DFT results

When Fe5Ge (No. 123) is calculated with r²SCAN, the theoretical density is 8.017 g/cc, the average distance from each atom to its closest neighbor is 2.507 Å, the cell length a is 3.019 Å, the cell length c is 7.996 Å and the ⟨d⟩ from the Ge site to its 8 NNs is 2.524 Å.
We ran HSE12s+SOC on Ge3Hg4Sr (No. 123) and found that its calculated bandgap energy is 0.0 eV.
We ran PET-OMat-S (machine-learned potential) on Mg2Zn5S5Se2 (R3m) and found that its mean atomic volume is 22 A^3/atom.
We ran GW (G0W0 from r²SCAN) on B2Ge2H12N2 (No. 14) and found that its calculated bandgap energy is 6.6 eV.